dehydrated amorphous SiO<sub>2</sub> surface exposing strained silicon atoms and bearing 1.4 free OH groups per square nanometer, C atom (in C2H5; bonded to 2 H and C, and to Si of the surface) of reacted GaEt3 (split into C4H10Ga (on O) and C2H5 (on Si)), 0.69 nm⁻² coverage
functional: HSE06 ΔSCF on r2SCAN+rVV10 geometries
remark: its lab check passed, but had no case like this; one small patch, and a learned potential made the glass; the surface is metastable, as it has a lower form; other products may be lower
binding energy E<sub>b</sub> of the carbon 1s level with respect to the vacuum level of the surface without adsorbates (calibrated to one measured line): 290.38 eV